Calculated properties

HfMn (Pm-3m) by DFT-r2SCAN => volume-normalized absorption cross section of a small nanosphere in water (400–700 nm) 19 μm²/μm³, volume-normalized absorption cross section of a small nanosphere in water (700–1350 nm) 8.9 μm²/μm³
YTiSi₂O₇ (#5) by r2SCAN+U => pressure coefficient of the band gap dE_g/dP -3.9 meV/GPa, theoretical band-gap deformation potential dE_g/d ln V 0.60 eV, theoretical direct-gap volume deformation potential aV 0.68 eV, normalized volume derivative of the magnetic moment, (V/M)(dM/dV) 0.13, modulus of hydrostatic compression 153 GPa